DFT results

* adsorbed W monomer on I-modified Cu(111) (¼ ML I): r2SCAN+rVV10 (remark: functionals disagree on its spin; the added element's arrangement is assumed) nearest-neighbor Cu distance at the saddle point of the minimum-barrier hop 2.32 Å, adatom height at the transition state of the easiest hop, relative to the clean surface's outermost atom -0.25 Å, q_Bader(TS), lowest-barrier hop 0.89 e, absolute Hirshfeld spin moment of the adatom at the saddle point of the easiest hop 1.88 μB